DFT results

According to rev-vdW-DF2, cyclo[C(CH3)N(CH3)SiN(CH3)]* → SiN(C(CH3)(NCH3))(CH3)* over the (0001)-oriented Co surface has a Si-N distance in the transition state (breaking bond) of 2.92 Å, a magnitude of the transition state's imaginary frequency (rigid slab) of 91 cm-1, a net Bader charge on the adsorbate in the transition state of -0.25 e and a zero-point correction to the forward barrier of -0.02 eV.